Simulation summary

| Crystal | Case | Theory | Remark | Result |
|---|---|---|---|---|
| Si(111):Cl (1 Cl per top Si) after Cl → F exchange at 7.8 sites/nm² | recoil ejection of F from the surface, F recoil perpendicular to and away from the surface, outermost site, 1 F–Si surface bond, cell area 1.15 nm², 0 K | HSE06 on r²SCAN geometries | the same calculation in r2SCAN missed its lab check on differences between elements' cohesive energies | energy cost of removing a neutral fluorine atom with all atomic positions fixed 5.60 eV |
| (101) surface of α-cristobalite (SiO2) with 4.9 F nm⁻² | recoil ejection of SiF from the surface, kick 25° from the outward normal at a random open azimuth to the group SiF as a whole, which has 3 Si-O bonds to the surface and whose Si lies 1.45 Å below the highest atom, 1.63 nm² cell at 0 K | r2SCAN | not checked against measurements | rigid separation energy of neutral SiF from the surface (no atoms relaxed) 16.16 eV |